compound & functional & remark & result \\
\hline
dissociation of Ge(NH$_{2}$)$_{3}$⁺ into Ge(NH$_{2}$)$_{2}$ and NH$_{2}$⁺ in the gas phase & ωB97M-V//ωB97X-D3(BJ) & not checked against measurements & D(0 K) 6.48 eV \\
dissociation of adsorbed CH$_{3}$N(CH$_{2}$)CH$_{3}$ into adsorbed CH$_{3}$N(CH$_{2}$)CH$_{2}$ and H on the Al/Sc-terminated Al$_{3}$Sc(111) surface & harmonic transition-state theory on optB88-vdW//rev-vdW-DF2 & the same calculation in rev-vdW-DF2 missed its lab check on barriers & decadic logarithm of the forward rate coefficient in s⁻¹ at 200 °C 1.0; decadic logarithm of the forward rate coefficient in s⁻¹ at 300 °C 3.1; decadic logarithm of the forward rate coefficient in s⁻¹ at 400 °C 4.6; log10 of the site-normalized backward rate constant in s⁻¹ at unit coverages, 300 °C 1.4 \\